Computed values

| crystal | system | method | remark | change in vacuum level on surface modification, aligned to the potential in the slab interior [eV] |
|---|---|---|---|---|
| α-quartz SiO2(10-10) with 7.6 vicinal silanols per nm², after replacing 2.3 OH per nm² by F | 1.31 nm² cell | HSE06//r2SCAN+rVV10 | - | -0.04 |
| 4H-SiC(11-20), clean before adsorbing 3.7 Cl nm⁻² | surface area of 1.07 nm² per cell | RPBE//r2SCAN+rVV10 | r2SCAN+rVV10 missed its lab check on level shifts | 0.56 |